compound; symmetry; case; theory; remark; result; measured
tetragonal RuPt2; I4/mmm, No. 139; -; GAM; -; "average DOS within approximately ±0.2 eV of the Fermi level 1.226 states/eV per atom; mean carrier speed at the Fermi energy 2.967 10⁵ m/s"; -
tetragonal CsZn4BiAs2; P4/mmm, No. 123; under 0.5 GPa; r²SCAN; -; lowest q = 0 optical phonon frequency ν_opt (minus sign if imaginary) -42.31 cm-1; -
rhombohedral HgZn4Se2Te3; R3m, No. 160; -2.4% [11-20] uniaxial strain; PET-OMat-S+D3(BJ) (machine-learned potential); -; V/N 27.0 A^3/atom; -
trigonal Sn2STe3; P-3m1, No. 164; at the lattice parameters of Mo2STe3; r2SCAN+rVV10; without LO-TO splitting; top zone-centre optical mode 373 cm-1; -
tetragonal BeCd3Te4; I-42m, No. 121; -; PET-OMAD-S (machine-learned potential); -; ΔEf -0.36 eV per atom; -
Ba2Cu2HfS5; C2/m; -; r²SCAN; -; hole effective mass mh* harmonically averaged over directions 0.627 mₑ; -
orthorhombic dimolybdenum nitride; Pmmn, No. 59; -; r²SCAN; -; ΔEf -0.36 eV per atom; Mo2N (phase not stated): formation enthalpy -19.5 kcal/mol (298.15 K, combustion calorimetry)
Ni3Ga2Zn; P-3m1; -; r²SCAN; -; "average DOS within approximately ±0.2 eV of the Fermi level 0.483 states/eV per atom; Drude ħω_p (rms average over x, y and z) 6.995 eV; basal-plane Drude plasma energy ħω_p 7.050 eV; intraband plasma frequency ωp (E ∥ c) 6.885 eV; direction-averaged resistivity scaling figure of merit (ρ0λ) 7.049 10⁻¹⁶ Ω m²; resistivity–mean free path product in the basal plane 6.945 10⁻¹⁶ Ω m²"; -
tetragonal LuInV2O8; I-4, No. 82; -; PET-OMat-S (machine-learned potential); without LO-TO splitting; top zone-centre optical mode 792 cm-1; -
cubic Rb2SCl6; Fm-3m, No. 225; +0.5% [111] uniaxial strain; HSE06+BSE; -; "exciton binding energy (lowest direct state) 1.040 eV; energy of the first bright exciton 2.410 eV"; -
Ni2CuAl; P4/mmm; -; PBEsol+DMFT; -; "maximum long-time d-shell magnetic moment in the paramagnetic phase 0.024 μ_B; largest instantaneous d-electron local moment 0.961 μ_B; ratio of the quasiparticle effective mass to the band mass 1.228"; -
chalcopyrite cadmium tin diphosphide; I-42d, No. 122; shear strain of +6.75% between the [001] and [100] directions; r²SCAN; -; lowest q = 0 optical phonon frequency ν_opt (minus sign if imaginary) 59.10 cm-1; -